DFT results

1. 4H-SiC, Nᵢ–Ti_Si complex, 4H polytype, charge 0, spin 1/2, on the quasi-cubic site of Si, about Cs symmetry, nucleus: Si with 4 C at 1.85 to 1.89 Å, 2.65 Å from the atom with the most spin, mean of 2 alike: r2SCAN on HSE06 geometries atomic spin population (Voronoi partitioning) 0.062 electrons
2. baddeleyite-type HfO₂, Vac_O–Zr_Hf complex, charge +1, spin 1/2, on the O site with 3 Hf at a mean 2.08 Å, about C1 symmetry, nucleus: Hf with 6 O at 2.03 to 2.22 Å, 3.43 Å from the atom with the most spin: PBEsol on HSE06 geometries atomic spin population (Voronoi partitioning) 0.179 electrons